Computed values

compound  system  method  remark  solute segregation energy with respect to the most stable solute site in bulk Ru (negative for attraction) [eV]
interstitial S at the (10 6̄ 4̄ 1)/(8 6̄ 2̄ 9̄) asymmetric grain boundary (70°) of hcp Ru  site ranked 55 of 76 from the most stable by a learned potential, 0.99 solute atoms per nm²  RPBE  not checked against measurements  -0.94